Computed values

MgRhZn (space group No. 74) by PBEsol => enthalpy of formation -0.40 eV atom⁻¹
AlCuPt2 (space group No. 65) by LDA => enthalpy of formation -0.66 eV atom⁻¹
Au2ScTi (space group No. 123) by r2SCAN => enthalpy of formation -0.62 eV atom⁻¹
MgS2Zn (space group No. 8) by r2SCAN => enthalpy of formation -1.32 eV atom⁻¹
CuGaScTi (space group No. 99) by PBEsol => enthalpy of formation -0.36 eV atom⁻¹
AlNbO4 (space group No. 216) by r2SCAN => enthalpy of formation -3.04 eV atom⁻¹
CuLaOS (space group No. 67) by PBEsol => enthalpy of formation -2.08 eV atom⁻¹
Pd4Mg3In5 (space group P-43m) by r2SCAN => enthalpy of formation -0.49 eV atom⁻¹
As2Bi3La6Sb (space group No. 12) by LDA (remark: doubtful: it includes the strain energy of another functional's geometry) => enthalpy of formation -1.21 eV atom⁻¹
Mg2O6SrTe (space group No. 148) by PBEsol+D3(BJ) (remark: doubtful: it includes the strain energy of another functional's geometry) => enthalpy of formation -2.27 eV atom⁻¹
Mo2BSi (space group P63/mmc) by PBEsol => enthalpy of formation -0.37 eV atom⁻¹
Sr2Bi2O2S3 (space group C2/m) by MACE-MPA-0 (machine-learned potential) => enthalpy of formation -1.61 eV atom⁻¹
Au3Cu3Ga2 (space group No. 69) by PET-OMAD-S (machine-learned potential) => enthalpy of formation -0.09 eV atom⁻¹
BaBiLi (space group No. 129) by HSE06 => enthalpy of formation -1.00 eV atom⁻¹
BiNaSSe (space group No. 160) by MS2 (remark: doubtful: it includes the strain energy of another functional's geometry) => enthalpy of formation -0.77 eV atom⁻¹
Br2Hg (space group No. 156) by HSE06 (remark: doubtful: it includes the strain energy of another functional's geometry) => enthalpy of formation -0.57 eV atom⁻¹ [experiment: Br2Hg (Cmc21): formation enthalpy -40.8 kcal/mol (single crystal, 298 K)]